First-principles data

r²SCAN+SOC predicts that Ge₂La₂Pd₅ (P4/mmm) has a density of states within about 0.4 eV of the Fermi level of 0.453 states/eV per atom.